Simulation summary

| compound | space group | theory | mean altermagnetic splitting [eV] | lead of the best altermagnetic order over the best other [meV per magnetic atom] |
|---|---|---|---|---|
| NiAs-type MnSe | P63/mmc | r²SCAN+rVV10 | 0.224 | 53.5 |